| compound | symmetry | system | method | result |
|---|---|---|---|---|
| cubic cesium vanadium nitride (CsVN2) | Fd-3m, #227 | - | GGA-PBEsol | νH 0.324; longitudinal acoustic velocity (polycrystalline average) 5.915 km s⁻¹; isotropic aggregate VS 3.016 km s⁻¹; Debye characteristic temperature from elastic data 385.4 K |
| tetragonal cesium rubidium rhodium oxide (CsRb2RhO4) | I-4m2, #119 | -3% uniaxial strain along [001], other dimensions held | GGA-PBEsol | electronic density of states near the Fermi level (within about 0.2 eV) 0.480 states/eV per atom; spin polarization P close to the Fermi level 99.28 %; largest on-site spin moment 0.897 μ_B; energy relative to the unstrained structure 2.706 meV atom⁻¹; stress along the uniaxial loading direction (positive for tension) -1.266 GPa |
| tetragonal lanthanum oxide (La4O3) | I4/mmm, #139 | +1% biaxial strain in the (001) plane, other dimensions held | GGA-PBEsol | electronic density of states near the Fermi level (within about 0.2 eV) 0.716 states/eV per atom; energy relative to the unstrained structure 3.103 meV atom⁻¹; mean in-plane stress σ∥ (positive = tensile) 2.446 GPa |
| trigonal Hg4Zn4Se7Te | P3m1, #156 | - | PET-OMat-S (machine-learned potential) | V/N 27.8 A^3/atom |
| tetragonal zirconium iridium nickel silicide (Zr2IrNi3Si4) | P-4m2, #115 | - | HSE06 | electronic density of states near the Fermi level (within about 0.2 eV) 0.212 states/eV per atom |
| tetragonal lead niobium tantalum oxide (Pb2NbTaO6) | P4/mmm, #123 | at 8 GPa | rSCAN | electronic density of states near the Fermi level (within about 0.2 eV) 0.399 states/eV per atom |
| hexagonal HfNi7 intermetallic | P-6m2, #187 | - | r²SCAN | V/N 11.6 A^3/atom |
| monoclinic Nb2Au intermetallic | C2/m, #12 | - | HISS | electronic density of states near the Fermi level (within about 0.2 eV) 0.638 states/eV per atom |